Computed values

Q: What does LDA give for rutile TiO2 with 1 Sc for Ti and 1 V for Ti in 16 formula units (lowest arrangement found, stress-free, space group Cm, the ideal rutile cell's axes a ≤ b) (remark: the same calculation in PBEsol on the r2SCAN+rVV10 structure missed its lab check)?
A: The ion-clamped dielectric constant in the a direction is 7.31, the clamped-ion permittivity along the b axis is 7.31 and the optical permittivity ε∞ along c is 8.61.

Q: What does PBEsol on r2SCAN+rVV10 geometries give for a perovskite cell of 8 SrZrO3 units with 4 of its zirconium atoms replaced by hafnium (one quasi-random cell, stress-free, space group P-1, pseudocubic axes a ≤ b ≤ c) (remark: this method missed its lab check)?
A: The ion-clamped dielectric constant in the a direction is 4.53, the clamped-ion permittivity along the b axis is 4.56 and the optical permittivity ε∞ along c is 4.56.

Q: What does PBEsol give for an anatase-type TiO2–ZrO2 superlattice with (001) stacking (2 and 1 cation planes in turn, stress-free, space group C2/c, the ideal anatase cell's axes a ≤ b) (remark: the same calculation in PBEsol on the r2SCAN+rVV10 structure missed its lab check)?
A: The ion-clamped dielectric constant in the a direction is 5.75, the clamped-ion permittivity along the b axis is 5.75 and the optical permittivity ε∞ along c is 5.34.

Q: What does LDA give for K-doped perovskite SrZrO3 with 1 V_O (2 K_Sr per 8 f.u.) (lowest arrangement found, stress-free, space group Pm, pseudocubic axes a ≤ b ≤ c) (remark: the same calculation in PBEsol on the r2SCAN+rVV10 structure missed its lab check)?
A: The ion-clamped dielectric constant in the a direction is 4.54, the clamped-ion permittivity along the b axis is 4.49 and the optical permittivity ε∞ along c is 4.60.

Q: What does PBEsol give for perovskite BaZrO3 with 1 Si for Zr in 8 formula units (stress-free, space group P1, pseudocubic axes a ≤ b ≤ c) (remark: the same calculation in PBEsol on the r2SCAN+rVV10 structure missed its lab check; its symmetry isn't settled)?
A: The ion-clamped dielectric constant in the a direction is 4.90, the clamped-ion permittivity along the b axis is 4.91 and the optical permittivity ε∞ along c is 4.91.

Task: estimate the PBEsol result for halite-structure MgO with 1 Li on the Mg sublattice and 1 F on the O sublattice, 16 formula units per cell (lowest arrangement found, stress-free, space group I4mm, pseudocubic axes a ≤ b ≤ c) (remark: the same calculation in PBEsol on the r2SCAN+rVV10 structure missed its lab check).
Answer: ion-clamped dielectric constant in the a direction 3.11, clamped-ion permittivity along the b axis 3.11 and optical permittivity ε∞ along c 3.11

Q: What does LDA give for perovskite-type BaZrO3 co-doped on the Zr sublattice with 1 Ga and 1 Ta per 8 formula units (lowest arrangement found, stress-free, space group P4/m, pseudocubic axes a ≤ b ≤ c) (remark: the same calculation in PBEsol on the r2SCAN+rVV10 structure missed its lab check)?
A: The ion-clamped dielectric constant in the a direction is 4.95, the clamped-ion permittivity along the b axis is 4.95 and the optical permittivity ε∞ along c is 4.98.

Task: estimate the PBEsol result for a BaTiO3-based perovskite alloy with 1 Na on the Ba sublattice and 1 Ta on the Ti sublattice per 8 formula units (one quasi-random cell, stress-free, space group Cm, pseudocubic axes a ≤ b ≤ c) (remark: the same calculation in PBEsol on the r2SCAN+rVV10 structure missed its lab check).
Answer: ion-clamped dielectric constant in the a direction 5.88, clamped-ion permittivity along the b axis 5.88 and optical permittivity ε∞ along c 5.84

Q: What does PBEsol give for a (110)-oriented SrTiO3/SrZrO3 perovskite superlattice (3 and 1 cation planes in turn, stress-free, space group P21, pseudocubic axes a ≤ b) (remark: the same calculation in PBEsol on the r2SCAN+rVV10 structure missed its lab check)?
A: The ion-clamped dielectric constant in the a direction is 5.66, the clamped-ion permittivity along the b axis is 5.73 and the optical permittivity ε∞ along c is 5.28.

Q: What does PBEsol on r2SCAN+rVV10 geometries give for rock-salt MgO with 2 Zr for Mg and 4 Li for Mg in 16 formula units (lowest arrangement found, stress-free, space group C2/m, pseudocubic axes a ≤ b ≤ c) (remark: this method missed its lab check)?
A: The ion-clamped dielectric constant in the a direction is 3.54, the clamped-ion permittivity along the b axis is 3.51 and the optical permittivity ε∞ along c is 3.51.

Q: What does PBEsol on r2SCAN+rVV10 geometries give for perovskite SrTiO3 with 6 Ba for Sr and 6 Hf for Ti in 8 formula units (one quasi-random cell, stress-free, space group Cm, pseudocubic axes a ≤ b ≤ c) (remark: this method missed its lab check)?
A: The ion-clamped dielectric constant in the a direction is 4.98, the clamped-ion permittivity along the b axis is 4.98 and the optical permittivity ε∞ along c is 4.82.

Task: estimate the PBEsol on r2SCAN+rVV10 geometries result for Ruddlesden-Popper Ba4Ti3O10 ((001) film at 0% biaxial strain, space group Fmm2, the ideal Ruddlesden-Popper cell's axes a ≤ b) (remark: this method missed its lab check).
Answer: ion-clamped dielectric constant in the a direction 5.58, clamped-ion permittivity along the b axis 5.58 and optical permittivity ε∞ along c 5.63